formula, symmetry, system, method, result
YTi2N3, "P-3m1, No. 164", lattice fixed to that of YZr2N3, SCAN+rVV10, D(E) averaged from about 0.2 eV below to about 0.2 eV above E_F 0.399 states/eV per atom
TiPtSe4, "P-3m1, No. 164", -, OFR2, D(E) averaged from about 0.2 eV below to about 0.2 eV above E_F 0.251 states/eV per atom
C15 TiCo2, "Fd-3m, No. 227", strained +1.8% in shear between [001] and [110], HSE06, D(E) averaged from about 0.2 eV below to about 0.2 eV above E_F 0.956 states/eV per atom; elastic strain energy -0.273 meV/atom; shear stress τ 1.151 GPa
Cd5Cu, P4/mmm, -, r²SCAN, D(E) averaged from about 0.2 eV below to about 0.2 eV above E_F 0.354 states/eV per atom